Calculated properties

Task: estimate the DFT (PBEsol) result for tetragonal VW3Cr4 intermetallic (P4/mmm, no. 123).
Answer: density of states within about 0.2 eV of the Fermi energy 0.605 states/eV per atom, G_VRH 124.5 GPa, E_Hill 326.1 GPa, elastic modulus C11 516.8 GPa, elastic modulus C12 170.0 GPa and elastic modulus C13 168.3 GPa